GaInO<sub>3</sub> [R-3, #148] was studied in optB86b-vdW (remark: doubtful: it includes the strain energy of another functional's geometry), where its heat of formation equals -1.88 eV per atom.

Within MACE-MPA-0 (machine-learned potential), InGa3N4 [P3m1] is found to have a heat of formation of -0.34 eV per atom.

Within PBEsol, Ag3Zn3Ga2 [Pmm2] (remark: doubtful: it includes the strain energy of another functional's geometry) is found to have a heat of formation of -0.03 eV per atom.

Within PBEsol, La3Ru4Fe4B6 [Fmm2] is found to have a heat of formation of -0.38 eV per atom.

Within r²SCAN, ordered ZnSe<sub>0.5</sub>Te<sub>0.5</sub> [P-4m2, #115] (remark: doubtful: it includes the strain energy of another functional's geometry) is found to have a heat of formation of -0.68 eV per atom.

Ge<sub>3</sub>HfTi<sub>2</sub>O<sub>9</sub> [P4/mmm, #123] was studied in MACE-MPA-0 (machine-learned potential), where its heat of formation equals -2.15 eV per atom.

Within rev-vdW-DF2, FePS3 [C2/m] (remark: not the ground state) is found to have a heat of formation of -0.32 eV per atom.

Within PBEsol, LaBiSc2O6 [R32] is found to have a heat of formation of -2.97 eV per atom.

RuNbCN [P-6m2, #187] was studied in PET-OMAD-S (machine-learned potential), where its heat of formation equals -0.14 eV per atom.